Simulation summary

We ran DD-r2SCAN on a Co_Y center in cubic Y2O3 (Ia-3, no. 206) (Y site with O coordination number 6 and average bond distance 2.28 Å, supercell moment 6 μB for charge +2, 5 μB for charge +1, metastable atomic arrangement for charge +1) (remark: the same atoms are lower as another defect; the spin is unsure) and found that its transition level above valence band (+2/+1) is 1.40 eV and its transition level below conduction band (+2/+1) is 5.42 eV.